Simulation summary

C26H38N2 in P-1; HSE06; computed band gap 5.00 eV